DFT results

DD-PBE0 run on H interstitial in amorphous In-Ga-Zn-O (In:Ga:Zn = 2:3:1) (remark: a learned potential made the glass; not checked against measurements; in r2SCAN it would probably ionise first at some sites) finished: standard deviation over sites of the lowest single-hop barrier (charge -1, H moves among the metals) = 0.37 eV
rev-vdW-DF2 run on reaction Co(tmeda)(C2H5)Cl* + H* → Co(tmeda)Cl* + C2H6* on Al/Co-terminated CoAl(110), tmeda: tetramethylethylenediamine (remark: the program warned about an electronic state) finished: Co-C distance in the transition state (breaking bond) = 2.14 Å, C-H distance in the transition state (forming bond) = 1.41 Å, magnitude of the transition state's imaginary frequency (rigid slab) = 724 cm-1, net Bader charge on the adsorbate in the transition state = -0.09 e, zero-point correction to the forward barrier = 0.08 eV
rev-vdW-DF2 run on B substituting for one Al atom at a depth of 4.2 Å in Al/Ni-terminated NiAl(110) finished: height of B above the clean surface's top atoms = -4.21 Å, displacement of B from the lattice site = 0.04 Å, distance from B to the nearest Ni = 2.23 Å, Bader charge of B = -0.20 e, largest displacement of a host atom = 0.29 Å
ωB97M-V//ωB97X-D3(BJ) run on anion dissociation (TaOF⁻ → TaF⁻ + O, gas phase) (remark: not checked against measurements) finished: dissociation energy at 0 K = 8.79 eV
HSE06 run on baddeleyite-type HfO2, substitutional chromium impurity at the hafnium site, charge +1, spin 1/2, about C1 symmetry, nucleus: Cr with 6 O at 1.64 to 2.22 Å, part of the defect and with the most spin finished: net spin on the atom (in its Voronoi cell) = 1.212 electrons, net s spin on the atom (in its PAW sphere) = 0.009 electrons, net p spin on the atom (in its PAW sphere) = 0.014 electrons, net d spin on the atom (in its PAW sphere) = 1.197 electrons
optB88-vdW//rev-vdW-DF2 run on O atom adsorbed on Mo(321) at a Si precoverage of 16.2 nm⁻², surface cell area 1.11 nm² (remark: the same calculation in rev-vdW-DF2 missed its lab check on clean surfaces) finished: formation energy (against H2O(g) and H2(g)) = -1.24 eV, change in adsorption energy from the clean surface (positive if weaker) = 0.64 eV
r²SCAN+rVV10 run on CH4 on O-precovered Ru(0001) (quarter monolayer, hcp hollows, 2×2 periodicity), non-dissociative adsorption, θ = 0.99 nm⁻² finished: net Bader charge on the adsorbate = 0.03 e, work function change on adsorption = -0.37 eV
rev-vdW-DF2 run on freestanding 2H-phase WS2 monolayer with two neighboring S vacancies in the same S plane finished: most stable charge with Fermi level in mid gap = 0.00 e